First-principles data

formula	case	method	remark	result
amorphous oxide with a metal composition of In:Ga:Zn = 2:3:1	O atom (bonded to 3 In and 1 Ga; 3.12 Å from the defect) at interstitial H (charge +1; as a hydroxyl; nearest metals In at 2.7 Å, In at 2.8 Å, In at 2.9 Å, In at 2.9 Å and In at 3.0 Å)	r2SCAN	not checked against measurements; a learned potential made the glass; without the cell's charged background, about 0.2 eV higher per unit of positive charge; with the core hole its sign may differ	initial-state O 1s core-level binding energy shift relative to the O average in the defect-free film 0.57 eV; initial-state ΔBE(O 1s) vs. the same atom without the defect 0.26 eV
amorphous InGaZnO4 of low density (5.53 g/cm³)	interstitial H (charge -1; with two electrons trapped on metals)	r2SCAN	not checked against measurements; a learned potential made the glass; without the cell's charged background, about 0.2 eV higher per unit of positive charge; with the core hole its sign may differ; some sites may ionize in a larger cell; some sites aren't minima in HSE06; most sites include a lasting rearrangement of the glass; most sites are probably less stable than at charge +1	initial-state O 1s binding energy shift (averaged over non-hydroxyl O within 4 Å of the defect, relative to the same atoms in the defect-free structure, mean of 32 sites) -0.09 eV; defect-induced change in the average initial-state 1s binding energy of the same non-hydroxyl oxygen atoms within 4 Å of the defect (minimum across 32 sites) -0.35 eV; defect-induced change in the average initial-state 1s binding energy of the same non-hydroxyl oxygen atoms within 4 Å of the defect (maximum across 32 sites) 0.19 eV